Computed values

Task: estimate the r2SCAN+rVV10 result for a Sn adatom on Os(0001).
Answer: distance to the nearest Os atom (at the easiest hop's saddle) 2.70 Å, height above the clean surface's outermost atom (at the easiest hop's saddle) 2.31 Å, Bader charge (at the easiest hop's saddle) 0.49 e and magnitude of its Hirshfeld spin moment (at the easiest hop's saddle) 0.00 μB